Calculated properties

With vdW-DF-cx, we obtain for MoP2 [Cmc21] a formation energy of -0.60 eV/atom.
With DFT (PBEsol), we obtain for In2Al3N5 [No. 12] an electron effective mass m* of 0.34 m_0.
Calculations on In5As3S3 [No. 25] with PET-OMAD-S (machine-learned potential) yield a mean atomic volume of 28.3 Å³/atom.
With DFT (PBEsol), we obtain for K2SeCl2Br4 [I4/m] a formation energy of -1.11 eV/atom.
With DFT (PBEsol), we obtain for Ti8Ir3Ag [No. 123] a near-Fermi-level density of states (DOS, window half-width ≈ 0.4 eV) of 0.566 states/eV per atom.
With rVV10, we obtain for CSe2 (carbon diselenide) [No. 136] (at a pressure of 3 GPa, P41212 starting geometry) an enthalpy relative to the P42/mnm phase of -0.27 meV per atom.
With DFT (PBEsol), we obtain for YZn4Ga [Cmmm] a mean atomic volume of 16.6 Å³/atom.
With SevenNet-l3i5 (machine-learned potential), we obtain for V2IrNi2Si4 [P3m1] (-2% uniaxial strain along [0001]) a total energy per atom referenced to zero strain of 1.518 meV per atom and a uniaxial stress (+ tensile, − compressive) of -1.749 GPa.